Computed values

When an isolated neutral Li–In atom pair (putative electronic ground state) is calculated with scalar-relativistic r2SCAN, the energy of the next electron configuration found above the lowest (0.1 Å apart) is 0.80 eV, the energy of the next electron configuration found above the lowest (0.125 Å apart) is 0.93 eV, the energy of the next electron configuration found above the lowest (0.15 Å apart) is 0.97 eV, the energy of the next electron configuration found above the lowest (1.5 Å apart) is 0.86 eV, the energy of the next electron configuration found above the lowest (1.6 Å apart) is 0.67 eV and the energy of the next electron configuration found above the lowest (1.8 Å apart) is 0.25 eV.
When an isolated neutral Cd–Sn atom pair (putative electronic ground state) is calculated with scalar-relativistic r2SCAN, the energy of the next electron configuration found above the lowest (0.5 Å apart) is 0.81 eV, the energy of the next electron configuration found above the lowest (1.1 Å apart) is 0.22 eV, the energy of the next electron configuration found above the lowest (1.2 Å apart) is 0.40 eV, the energy of the next electron configuration found above the lowest (1.3 Å apart) is 0.32 eV, the energy of the next electron configuration found above the lowest (1.4 Å apart) is 0.80 eV and the energy of the next electron configuration found above the lowest (2 Å apart) is 1 eV.
When an isolated neutral S–Mn atom pair (putative electronic ground state) is calculated with scalar-relativistic r2SCAN, the energy of the next electron configuration found above the lowest (0.45 Å apart) is 0.64 eV, the energy of the next electron configuration found above the lowest (0.7 Å apart) is 0.42 eV, the energy of the next electron configuration found above the lowest (0.8 Å apart) is 0.57 eV, the energy of the next electron configuration found above the lowest (0.9 Å apart) is 0.41 eV, the energy of the next electron configuration found above the lowest (1 Å apart) is 0.35 eV and the energy of the next electron configuration found above the lowest (1.1 Å apart) is 0.04 eV.
We ran scalar-relativistic r2SCAN on an isolated neutral Na–V atom pair (putative electronic ground state) and found that its energy of the next electron configuration found above the lowest (0.15 Å apart) is 0.46 eV, its energy of the next electron configuration found above the lowest (0.2 Å apart) is 0.48 eV, its energy of the next electron configuration found above the lowest (0.25 Å apart) is 0.08 eV, its energy of the next electron configuration found above the lowest (0.3 Å apart) is 0.67 eV, its energy of the next electron configuration found above the lowest (0.35 Å apart) is 0.90 eV and its energy of the next electron configuration found above the lowest (0.5 Å apart) is 0.99 eV.
We ran scalar-relativistic r2SCAN on an isolated pair of neutral Na and Co atoms (lowest electronic state found) and found that its energy of the next electron configuration found above the lowest (0.3 Å apart) is 0.73 eV, its energy of the next electron configuration found above the lowest (1.2 Å apart) is 0.28 eV, its energy of the next electron configuration found above the lowest (1.3 Å apart) is 0.52 eV, its energy of the next electron configuration found above the lowest (1.4 Å apart) is 0.91 eV, its energy of the next electron configuration found above the lowest (1.5 Å apart) is 0.82 eV and its energy of the next electron configuration found above the lowest (1.6 Å apart) is 0.65 eV.
When an isolated neutral Ar–In atom pair (putative electronic ground state) is calculated with scalar-relativistic r2SCAN, the energy of the next electron configuration found above the lowest (0.35 Å apart) is 0.42 eV, the energy of the next electron configuration found above the lowest (0.45 Å apart) is 0.29 eV, the energy of the next electron configuration found above the lowest (0.5 Å apart) is 0.78 eV, the energy of the next electron configuration found above the lowest (0.6 Å apart) is 0.48 eV, the energy of the next electron configuration found above the lowest (2.8 Å apart) is 0.78 eV and the energy of the next electron configuration found above the lowest (3 Å apart) is 0.55 eV.
We ran scalar-relativistic r2SCAN on an isolated pair of neutral V and Co atoms (lowest electronic state found) and found that its energy of the next electron configuration found above the lowest (1.5 Å apart) is 0.35 eV, its energy of the next electron configuration found above the lowest (1.6 Å apart) is 0.32 eV and its energy of the next electron configuration found above the lowest (1.8 Å apart) is 0.19 eV.
We ran scalar-relativistic r2SCAN on an isolated neutral Tc–Pt atom pair (putative electronic ground state) and found that its energy of the next electron configuration found above the lowest (1.5 Å apart) is 0.55 eV, its energy of the next electron configuration found above the lowest (1.6 Å apart) is 0.03 eV, its energy of the next electron configuration found above the lowest (1.8 Å apart) is 0.54 eV, its energy of the next electron configuration found above the lowest (2 Å apart) is 0.79 eV and its energy of the next electron configuration found above the lowest (2.2 Å apart) is 0.89 eV.
We ran scalar-relativistic r2SCAN on an isolated neutral S–Re atom pair (putative electronic ground state) and found that its energy of the next electron configuration found above the lowest (0.25 Å apart) is 0.24 eV, its energy of the next electron configuration found above the lowest (0.4 Å apart) is 0.39 eV, its energy of the next electron configuration found above the lowest (0.45 Å apart) is 0.58 eV, its energy of the next electron configuration found above the lowest (0.5 Å apart) is 0.22 eV, its energy of the next electron configuration found above the lowest (0.6 Å apart) is 0.69 eV and its energy of the next electron configuration found above the lowest (0.8 Å apart) is 0.42 eV.
We ran scalar-relativistic r2SCAN on an isolated neutral Cr–Bi atom pair (putative electronic ground state) and found that its energy of the next electron configuration found above the lowest (2.2 Å apart) is 0.88 eV and its energy of the next electron configuration found above the lowest (2.4 Å apart) is 0.69 eV.
When an isolated neutral Cu–Sn atom pair (putative electronic ground state) is calculated with scalar-relativistic r2SCAN, the energy of the next electron configuration found above the lowest (1.5 Å apart) is 0.24 eV, the energy of the next electron configuration found above the lowest (1.6 Å apart) is 0.06 eV, the energy of the next electron configuration found above the lowest (1.8 Å apart) is 0.47 eV, the energy of the next electron configuration found above the lowest (2 Å apart) is 0.71 eV and the energy of the next electron configuration found above the lowest (2.2 Å apart) is 0.85 eV.
We ran scalar-relativistic r2SCAN on an isolated pair of neutral Al and Ag atoms (lowest electronic state found) and found that its energy of the next electron configuration found above the lowest (0.35 Å apart) is 0.52 eV, its energy of the next electron configuration found above the lowest (0.4 Å apart) is 0.06 eV, its energy of the next electron configuration found above the lowest (0.45 Å apart) is 0.68 eV, its energy of the next electron configuration found above the lowest (0.5 Å apart) is 0.34 eV, its energy of the next electron configuration found above the lowest (0.7 Å apart) is 0.07 eV and its energy of the next electron configuration found above the lowest (0.8 Å apart) is 0.39 eV.
We ran scalar-relativistic r2SCAN on an isolated neutral Pd–Cd atom pair (putative electronic ground state) and found that its energy of the next electron configuration found above the lowest (0.35 Å apart) is 0.41 eV, its energy of the next electron configuration found above the lowest (0.4 Å apart) is 0.25 eV, its energy of the next electron configuration found above the lowest (0.45 Å apart) is 0.76 eV, its energy of the next electron configuration found above the lowest (0.9 Å apart) is 0.32 eV, its energy of the next electron configuration found above the lowest (1 Å apart) is 0.61 eV and its energy of the next electron configuration found above the lowest (1.1 Å apart) is 0.06 eV.
We ran scalar-relativistic r2SCAN on an isolated neutral S–Cs atom pair (putative electronic ground state) and found that its energy of the next electron configuration found above the lowest (0.25 Å apart) is 0.55 eV, its energy of the next electron configuration found above the lowest (0.3 Å apart) is 0.21 eV, its energy of the next electron configuration found above the lowest (0.4 Å apart) is 0.51 eV, its energy of the next electron configuration found above the lowest (0.45 Å apart) is 0.12 eV, its energy of the next electron configuration found above the lowest (0.6 Å apart) is 0.06 eV and its energy of the next electron configuration found above the lowest (0.9 Å apart) is 0.98 eV.
We ran scalar-relativistic r2SCAN on an isolated pair of neutral Sr and Zr atoms (lowest electronic state found) and found that its energy of the next electron configuration found above the lowest (1.8 Å apart) is 0.37 eV, its energy of the next electron configuration found above the lowest (2 Å apart) is 0.01 eV, its energy of the next electron configuration found above the lowest (2.2 Å apart) is 0.22 eV, its energy of the next electron configuration found above the lowest (2.4 Å apart) is 0.42 eV and its energy of the next electron configuration found above the lowest (2.6 Å apart) is 0.32 eV.
We ran scalar-relativistic r2SCAN on an isolated neutral Ne–Sc atom pair (putative electronic ground state) and found that its energy of the next electron configuration found above the lowest (0.9 Å apart) is 0.32 eV, its energy of the next electron configuration found above the lowest (1 Å apart) is 0.72 eV, its energy of the next electron configuration found above the lowest (1.1 Å apart) is 0.95 eV, its energy of the next electron configuration found above the lowest (1.3 Å apart) is 0.93 eV, its energy of the next electron configuration found above the lowest (1.4 Å apart) is 0.75 eV and its energy of the next electron configuration found above the lowest (1.5 Å apart) is 0.58 eV.
When an isolated neutral He–Mo atom pair (putative electronic ground state) is calculated with scalar-relativistic r2SCAN, the energy of the next electron configuration found above the lowest (0.7 Å apart) is 0.34 eV, the energy of the next electron configuration found above the lowest (0.8 Å apart) is 0.13 eV, the energy of the next electron configuration found above the lowest (0.9 Å apart) is 0.14 eV, the energy of the next electron configuration found above the lowest (1 Å apart) is 0.34 eV, the energy of the next electron configuration found above the lowest (1.1 Å apart) is 0.22 eV and the energy of the next electron configuration found above the lowest (1.2 Å apart) is 0.11 eV.
When an isolated neutral Mo–In atom pair (putative electronic ground state) is calculated with scalar-relativistic r2SCAN, the energy of the next electron configuration found above the lowest (0.8 Å apart) is 0.48 eV, the energy of the next electron configuration found above the lowest (0.9 Å apart) is 0.41 eV, the energy of the next electron configuration found above the lowest (1 Å apart) is 0.31 eV, the energy of the next electron configuration found above the lowest (1.1 Å apart) is 0.32 eV, the energy of the next electron configuration found above the lowest (1.2 Å apart) is 0.46 eV and the energy of the next electron configuration found above the lowest (1.3 Å apart) is 0.38 eV.
We ran scalar-relativistic r2SCAN on an isolated neutral Ni–As atom pair (putative electronic ground state) and found that its energy of the next electron configuration found above the lowest (0.3 Å apart) is 0.75 eV, its energy of the next electron configuration found above the lowest (0.35 Å apart) is 0.89 eV, its energy of the next electron configuration found above the lowest (0.4 Å apart) is 0.14 eV, its energy of the next electron configuration found above the lowest (0.45 Å apart) is 0.04 eV, its energy of the next electron configuration found above the lowest (0.9 Å apart) is 0.78 eV and its energy of the next electron configuration found above the lowest (1 Å apart) is 0.43 eV.
We ran scalar-relativistic r2SCAN on an isolated neutral Sr–Cs atom pair (putative electronic ground state) and found that its energy of the next electron configuration found above the lowest (2 Å apart) is 0.04 eV, its energy of the next electron configuration found above the lowest (2.2 Å apart) is 0.27 eV, its energy of the next electron configuration found above the lowest (2.4 Å apart) is 0.43 eV, its energy of the next electron configuration found above the lowest (2.6 Å apart) is 0.48 eV, its energy of the next electron configuration found above the lowest (2.8 Å apart) is 0.49 eV and its energy of the next electron configuration found above the lowest (3 Å apart) is 0.47 eV.
When an isolated pair of neutral S and K atoms (lowest electronic state found) is calculated with scalar-relativistic r2SCAN, the energy of the next electron configuration found above the lowest (1.2 Å apart) is 0.99 eV and the energy of the next electron configuration found above the lowest (2.2 Å apart) is 0.61 eV.
We ran scalar-relativistic r2SCAN on an isolated neutral In–Pt atom pair (putative electronic ground state) and found that its energy of the next electron configuration found above the lowest (0.4 Å apart) is 0.38 eV, its energy of the next electron configuration found above the lowest (0.45 Å apart) is 0.85 eV, its energy of the next electron configuration found above the lowest (0.5 Å apart) is 0.83 eV, its energy of the next electron configuration found above the lowest (1 Å apart) is 0.15 eV, its energy of the next electron configuration found above the lowest (1.1 Å apart) is 0.26 eV and its energy of the next electron configuration found above the lowest (1.2 Å apart) is 0.76 eV.
We ran scalar-relativistic r2SCAN on an isolated neutral S–Ga atom pair (putative electronic ground state) and found that its energy of the next electron configuration found above the lowest (0.3 Å apart) is 0.48 eV, its energy of the next electron configuration found above the lowest (0.35 Å apart) is 0.17 eV, its energy of the next electron configuration found above the lowest (0.45 Å apart) is 0.43 eV, its energy of the next electron configuration found above the lowest (0.6 Å apart) is 0.34 eV and its energy of the next electron configuration found above the lowest (2 Å apart) is 0.99 eV.
We ran scalar-relativistic r2SCAN on an isolated pair of neutral Mn and Ir atoms (lowest electronic state found) and found that its energy of the next electron configuration found above the lowest (0.3 Å apart) is 0.01 eV, its energy of the next electron configuration found above the lowest (0.35 Å apart) is 0.38 eV, its energy of the next electron configuration found above the lowest (0.4 Å apart) is 0.91 eV, its energy of the next electron configuration found above the lowest (0.45 Å apart) is 0.23 eV, its energy of the next electron configuration found above the lowest (0.5 Å apart) is 0.21 eV and its energy of the next electron configuration found above the lowest (0.6 Å apart) is 0.46 eV.